Computed values

1. Ni2LaCaSi4 (No. 38): HSE06 (remark: without LO-TO splitting) highest-frequency Γ mode without LO–TO splitting 393 cm⁻¹
2. TeOF2 (No. 1): PET-OMat-S+D3(BJ) (machine-learned potential) (remark: without LO-TO splitting) highest-frequency Γ mode without LO–TO splitting 740 cm⁻¹
3. Bi2S2Te (C2/m), -0.75% uniaxial strain along [100]: rev-vdW-DF2 (remark: without LO-TO splitting) highest-frequency Γ mode without LO–TO splitting 234 cm⁻¹
4. Al2PAs (R-3m): PBEsol (remark: without LO-TO splitting) highest-frequency Γ mode without LO–TO splitting 416 cm⁻¹
5. Zn5SSe3Te (No. 160): Stillinger-Weber (force field) (remark: without LO-TO splitting) highest-frequency Γ mode without LO–TO splitting 425 cm⁻¹
6. TiCrNaS4 (No. 8), external pressure of 2.5 GPa: PBEsol (remark: without LO-TO splitting) highest-frequency Γ mode without LO–TO splitting 412 cm⁻¹
7. AlInHg2I4 (No. 1), (001) biaxial strain, ε = +2.25%: r²SCAN (remark: without LO-TO splitting) highest-frequency Γ mode without LO–TO splitting 332 cm⁻¹
8. ZnRbSb (No. 216): PBEsol (remark: without LO-TO splitting) highest-frequency Γ mode without LO–TO splitting 132 cm⁻¹
9. Cu4AgTi (No. 216): PET-OMat-S (machine-learned potential) (remark: without LO-TO splitting) highest-frequency Γ mode without LO–TO splitting 350 cm⁻¹